Calculated properties

thermal ALD of CoSi2 on Si-terminated CoSi2(111) from CoCp(CO)2, then Si2Cl6, then H2 (doses: 10 Pa for 2 s then 100 Pa for 10 s then 100 Pa for 10 s, with 5 s purges) was studied in a mean-field microkinetic model on r2SCAN+rVV10//rev-vdW-DF2 (worse than guessing on published processes) (remark: this model missed its lab check; growth from the precursor alone may be false; the model has no sink for the precursor's carbon, so any that stays limits growth; self-limited growth, off the film's composition, with solid C favoured), where its net Co deposition per ALD cycle at 400 °C equals 0.95 atoms/nm² and its net Si deposition per ALD cycle at 400 °C equals 0.53 atoms/nm².
thermal ALD of Co films on the (0001) surface of Co with Co(EtCp)2 as precursor and CH₃CH₂OH as coreactant (doses: 10 Pa for 2 s then 100 Pa for 10 s, with 5 s purges) was studied in a mean-field microkinetic model on rev-vdW-DF2 (worse than guessing on published processes) (remark: this model missed its lab check; may miss an oxide, with no Hubbard U; the model has no sink for the precursor's carbon, so any that stays limits growth; saturation is unsure, as dense layers rebuild the surface; no growth of Co, with solid C favoured; that may be false, as this functional puts deposition too far uphill), where its net Co deposition per ALD cycle at 100 °C equals 0.00 atoms/nm², its net Co deposition per ALD cycle at 200 °C equals 0.00 atoms/nm², its net Co deposition per ALD cycle at 300 °C equals 0.00 atoms/nm² and its net Co deposition per ALD cycle at 400 °C equals 0.00 atoms/nm².